At the r²SCAN with HSE06 band edges level, an aluminum substitutional on titanium in monoclinic N$_6$Sr$_5$Ti$_2$ (C2/c) (in the growth that favours it most) shows a ΔH$_f$ (E$_F$ = E$_{VBM}$ + E$_g$/2) of 0.58 eV.